First-principles data

r2SCAN meta-GGA gives Al2ScN3 (P63mc, hexagonal) a volume per atom of 11.7 Å³ per atom. DFT (PBE) predicts that Ni4GeSi3 (R3, rhombohedral) (remark: doubtful: it includes the strain energy of another functional's geometry) has a formation enthalpy of -0.30 eV atom⁻¹. DFT (PBE) gives Ge2SiN4 (Imma, orthorhombic) (ε_biax = -2% in the (001) plane) a volume per atom of 9.4 Å³ per atom. BLYP predicts that ZrTiSi2 (Cmmm) (on the lattice of NbTiSi2) has a DOS near E_F (about ±0.2 eV) of 0.625 states/eV per atom.